* amorphous InGaZnO4 with a low mass density of 5.24 g cm⁻³, O atom (bonded to 1 Ga and 3 Zn at 1.95 to 2.12 Å), pristine, quenched model 8: HSE06 on r²SCAN geometries (remark: such values missed their lab check; a learned potential made the glass) NQCC C_Q for ¹⁷O -2.78 MHz
* silanol-terminated alpha-quartz SiO2 (0001) surface, 9.7 OH nm⁻², all geminal, etch step (*O)2Si(OH)2 + HF(g) + H2O(g) → (*O)2SiF(OH) + H2O(g) + H2O(g) (HF replacing OH, with H2O as the proton's relay), 1.44 nm² slab cell: rev-vdW-DF2//r²SCAN+rVV10 (remark: r2SCAN+rVV10 missed its lab check on barriers) barrier height measured from the adsorbed state 0.80 eV, energy of the transition state relative to the isolated reactants -0.21 eV, reverse barrier height referenced to the adsorbed products 0.92 eV, maximum energy climb along the path through desorption, from any state to a later one 1.06 eV